Computed values

At the WC level, Pt$_{4}$Cu$_{3}$Al$_{3}$ in P3m1 shows a DOS near E$_{F}$ (about ±0.2 eV) of 0.376 states/eV per atom.
At the r2SCAN+SOC level, a neutral Pd interstitial in YPtPdIn in P63mc (32-atom cell, from the pure elements) (remark: doubtful: it includes the strain energy of another functional's geometry) shows an E$_{form}$ of -0.10 eV.